With DFT-PBEsol, we obtain for the (001) surface of ScBN2 (space group C2/m) (4.9 Å film) an E_vac − EF of 4.67 eV.
With vdW-DF-cx, we obtain for an Al3Pt2(10-10) slab (space group P-3m1, #164) (10.9 Å film) an E_vac − EF of 4.60 eV.